* Sn2ZnMgO6 (R3, #146): GGA-PBEsol lattice constant a 5.291 Å, lattice constant c 14.09 Å
* Al3P2As (Imm2), (100) surface, 5.9 Å film: PBE+D3(BJ) electron affinity 5.30 eV
* Ni2CoCl5Br (Cm, #8): GGA-PBEsol (remark: doubtful: it includes the strain energy of another functional's geometry) energy of mixing from Ni3Cl5Br and Co3Cl5Br in the Cm structure 2.968 meV/atom
* BiSbSeTe2 (R3m, #160), two-dimensional crystal, 2-layer: GGA-PBE computed band gap 0.48 eV